An In atom (neighbours O at 2.13, 2.15, 2.24 and 2.26 Å; H at 1.86 Å; nearest metal Zn at 3.11 Å; 1.86 Å from the defect) at interstitial H (charge -1; as H on metal; nearest metals In at 1.9 Å, Zn at 1.9 Å, In at 2.3 Å, Ga at 3.1 Å and In at 3.3 Å) in InGaZnO4 (amorphous, low density, 4.75 g/cm³) was studied in r²SCAN (remark: such values missed their lab check, which had only other elements; a learned potential made the glass; usually not the lowest form at this charge; includes a lasting rearrangement of the glass; the sign means little, as η is near 1), where its ¹¹⁵In NMR quadrupolar coupling parameter C_Q equals 209 MHz and its EFG tensor asymmetry equals 0.93.